We ran r²SCAN+rVV10 on a surface Ti atom (bonded to 5 O, and to N of the adsorbate; 1.6 Å below the adsorbate-free surface's top heavy atom) beside intact adsorbed aniline on anatase TiO2(001) hydroxylated to 4.7 terminal OH groups/nm² (at a coverage of 0.78/nm²) (remark: the real surface's full reconstruction is left out) and found that its smallest bonded Ti–O distance is 1.83 Å, its maximum Ti–O bond length is 2.00 Å and its surface–adsorbate Ti–N bond length is 2.30 Å.